Computed values

According to r²SCAN, the Mo2N (fcc metal with ordered N in half of its octahedral holes)(001) / fcc Cu(111) junction (listed from the bottom up, matched at 3:10 surface cells, strained by up to 1.5%, each crystal's close-packed rows turned from the last one's by 14°) (remark: an idealized interface) has a net areal charge density σ_Bader of the lower Mo2N of 1.0 e/nm² and a Bader charge per area on the upper Cu (positive = electron loss) of -1.0 e/nm².
At the r²SCAN level, the Mo2N (fcc metal with ordered N in half of its octahedral holes)(001) / fcc Ir(111) junction (listed from the bottom up, matched at 6:17 surface cells, strained by up to 1.6%, each crystal's close-packed rows turned from the last one's by 4°) (remark: an idealized interface; a lower structure may exist) shows a net areal charge density σ_Bader of the lower Mo2N of 4.1 e/nm² and a Bader charge per area on the upper Ir (positive = electron loss) of -4.1 e/nm².